DFT (PBEsol) run on FePt6Cu [P4/mmm] finished: density of states within about 0.2 eV of the Fermi level = 0.875 states/eV per atom, spin polarisation near the Fermi level = -10.15 %, largest spin moment on one atom = 3.135 μB, orbital moment of the most magnetic element = 0.038 μB, shear modulus (Hill average) = 93.92 GPa, Young's modulus (Hill average) = 251.4 GPa
DFT (PBEsol) run on NiCu3Ru5 [Imm2], +0.5% biaxial strain in the (001) plane finished: density of states within about 0.2 eV of the Fermi level = 0.953 states/eV per atom, energy relative to the unstrained cell = 0.850 meV/atom, mean in-plane stress, positive in tension = 2.274 GPa
DFT (r2SCAN) run on Al5NiMn4 [P4/mmm] finished: density of states within about 0.2 eV of the Fermi level = 0.448 states/eV per atom, spin polarisation near the Fermi level = -24.91 %, largest spin moment on one atom = 2.636 μB
HISS run on Cu3Au4 [I4/mmm] (remark: doubtful: it relaxed to a cell whose proportions differ from the given one's by over 8%) finished: density of states within about 0.2 eV of the Fermi level = 0.210 states/eV per atom
DFT (PBEsol) run on VTa4 [I4/m] finished: density of states within about 0.2 eV of the Fermi level = 1.464 states/eV per atom
hybrid DFT (HSE06) run on Ag5Pd4 [Immm], (100) in-plane biaxial strain of +3% finished: density of states within about 0.2 eV of the Fermi level = 0.246 states/eV per atom, mean in-plane stress, positive in tension = 4.736 GPa
DFT (LDA) run on CuZnAs [P63mc], -4.5% biaxial strain in the (11-20) plane, other dimensions held finished: density of states within about 0.2 eV of the Fermi level = 0.060 states/eV per atom
AM05 run on Ag [Im-3m] finished: density of states within about 0.2 eV of the Fermi level = 0.277 states/eV per atom, mean Fermi velocity = 13.94 10⁵ m/s
DFT (PBEsol) run on Mo2AlN [P63/mmc] finished: density of states within about 0.2 eV of the Fermi level = 0.786 states/eV per atom
DFT (PBEsol) run on ordered InAs0.5P0.5 [P4/mmm], strained +2.25% in shear between [001] and [110] finished: density of states within about 0.2 eV of the Fermi level = 0.561 states/eV per atom, mean Fermi velocity = 6.810 10⁵ m/s
DFT (PBEsol) run on Fe2Co7 [P-62m] finished: density of states within about 0.2 eV of the Fermi level = 0.878 states/eV per atom, spin polarisation near the Fermi level = -19.46 %, largest spin moment on one atom = 2.285 μB
hybrid DFT (HSE06) run on Pt2NiFe [P-1] finished: density of states within about 0.2 eV of the Fermi level = 0.296 states/eV per atom, spin polarisation near the Fermi level = -11.43 %, largest spin moment on one atom = 3.660 μB
hybrid DFT (HSE06) run on TaTi4C5 [I4/m], under 5 GPa pressure finished: density of states within about 0.2 eV of the Fermi level = 0.152 states/eV per atom
DFT (r2SCAN) run on PbV3C [Cmcm] finished: density of states within about 0.2 eV of the Fermi level = 0.608 states/eV per atom
rMS-RPBEl run on Mn2RuAuSb2 [P-4m2], +2% uniaxial strain along [110] finished: density of states within about 0.2 eV of the Fermi level = 0.578 states/eV per atom, spin polarisation near the Fermi level = 15.59 %, largest spin moment on one atom = 3.974 μB, energy relative to the unstrained cell = 1.533 meV/atom, uniaxial stress, positive in tension = 1.079 GPa
DFT (PBEsol) run on CoMn2Ge [F-43m], under 16 GPa pressure finished: density of states within about 0.2 eV of the Fermi level = 0.802 states/eV per atom, mean Fermi velocity = 1.300 10⁵ m/s, spin polarisation near the Fermi level = 97.23 %, largest spin moment on one atom = 2.429 μB
DFT (PBEsol) run on ordered Mo0.5W0.5Pt2 [C2/m], (100) in-plane biaxial strain of -0.8% finished: density of states within about 0.2 eV of the Fermi level = 0.555 states/eV per atom, energy relative to the unstrained cell = 3.980 meV/atom, mean in-plane stress, positive in tension = -5.428 GPa
DFT (r2SCAN) run on Ga2Fe5Si [I4/mmm], (001) in-plane biaxial strain of +1.5% finished: density of states within about 0.2 eV of the Fermi level = 0.956 states/eV per atom, spin polarisation near the Fermi level = -52.64 %, largest spin moment on one atom = 2.575 μB
vdW-DF-cx run on NiMo4Ru [P3m1] finished: density of states within about 0.2 eV of the Fermi level = 0.977 states/eV per atom
DFT (LDA) run on molybdenum phosphide [P-6m2] finished: density of states within about 0.2 eV of the Fermi level = 0.409 states/eV per atom, mean Fermi velocity = 6.002 10⁵ m/s
DFT (PBEsol) run on GaHg3Sr4 [Pmm2] finished: density of states within about 0.2 eV of the Fermi level = 0.902 states/eV per atom, shear modulus (Hill average) = 9.36 GPa, Young's modulus (Hill average) = 25.39 GPa, Poisson's ratio (Hill average) = 0.356, longitudinal speed of sound in a polycrystal = 2.494 km/s, transverse speed of sound in a polycrystal = 1.179 km/s
DFT (r2SCAN) run on Sc2SbSe [R-3m], keeping the Sc2SbTe lattice finished: density of states within about 0.2 eV of the Fermi level = 0.560 states/eV per atom, mean Fermi velocity = 4.463 10⁵ m/s, shear modulus (Hill average) = 33.87 GPa, Young's modulus (Hill average) = 81.35 GPa, elastic constant C11 = 87.16 GPa, elastic constant C12 = 21.68 GPa
DFT (r2SCAN) run on In4Sb [P-3m1] finished: density of states within about 0.2 eV of the Fermi level = 0.489 states/eV per atom
GAM run on ordered YAs0.5Sb0.5 [R-3m] finished: density of states within about 0.2 eV of the Fermi level = 0.180 states/eV per atom, mean Fermi velocity = 6.886 10⁵ m/s
DFT (r2SCAN) run on Mo5Nb3 [Imm2] finished: density of states within about 0.2 eV of the Fermi level = 0.489 states/eV per atom
PBEsol+SOC run on ordered TaGa0.75Al0.25 [Pmm2] finished: density of states within about 0.2 eV of the Fermi level = 0.222 states/eV per atom
AM05 run on RuHf2Ge [P2_1/m] finished: density of states within about 0.2 eV of the Fermi level = 0.412 states/eV per atom
OFR2 run on InTlTe [C2/m], keeping the TlInSe lattice finished: density of states within about 0.2 eV of the Fermi level = 0.277 states/eV per atom
HSE12 run on BiYLa2Te2 [Imm2] finished: density of states within about 0.2 eV of the Fermi level = 0.410 states/eV per atom
OFR2 run on tungsten [Pm-3n], under uniaxial strain of -1% in the [111] direction (remark: doubtful: the average over energy may be far from the value at the Fermi level itself, and can even change the other way) finished: density of states within about 0.2 eV of the Fermi level = 0.352 states/eV per atom
vdW-DF-cx run on Cu4NiSr [P-6m2] finished: density of states within about 0.2 eV of the Fermi level = 0.329 states/eV per atom
hybrid DFT (HSE06) run on ordered Sn0.5Ge0.5AlP2 [Fmm2] finished: density of states within about 0.2 eV of the Fermi level = 0.096 states/eV per atom